Simulation summary

BiCuSr2 in Fm-3m
functional: hybrid DFT (HSE06)
formation energy per atom: -0.57 eV per atom

MnTa5 in Cmmm
functional: SevenNet-l3i5 (machine-learned potential)
B_0: 203 GPa

ordered Si0.5Ge0.5SSe in C2/m, 2/2 superlattice
functional: r2SCAN+D3(BJ)
average distance between Si and its 4 nearest neighbours: 2.215 Å
average distance between Ge and its 4 nearest neighbours: 2.289 Å

YGa2 in C2/m
functional: DFT-PBEsol
computed bandgap: 0.00 eV
measured: YGa2 (C32, P6/mmm): band gap 0 eV (a metal, no gap)

InCuSeS in Pm, 2/2 superlattice
functional: hybrid DFT (HSE06)
hole effective mass m_h* harmonically averaged over directions: 0.310 m_e

tetragonal barium titanium oxide in P4mm
functional: DFT (r2SCAN)
remark: doubtful: two programs disagree under PBEsol
threshold energy for strong absorption (10 per micrometer): 3.175 eV

ZnFe4Ti in F-43m
functional: DFT (r2SCAN)
remark: doubtful
near-Fermi-level density of states (DOS, window half-width ≈ 0.4 eV): 0.699 states/eV per atom
spin polarisation near the Fermi level: -29.00 %
highest spin magnetic moment among all atomic sites: 2.041 μB

LaTaFeSn2 in Cmmm, 2 + 2 superlattice
functional: DFT-PBEsol
computed bandgap: 0.00 eV

ordered Cs0.5Rb0.5BrCl2 in R-3m, 1/1 superlattice
functional: DFT (r2SCAN)
formation energy per atom: -1.28 eV per atom

AlCoMn2 in F-43m
functional: hybrid DFT (HSE06)
highest spin magnetic moment among all atomic sites: 3.790 μB

ordered Na0.5Li0.5ScS2 in P3m1, 3/3 superlattice
functional: DFT-PBEsol
computed bandgap: 1.29 eV

Hf3Zr3N2 in R32, 1 + 1 superlattice
functional: DFT (r2SCAN)
V/N: 17.7 A^3/atom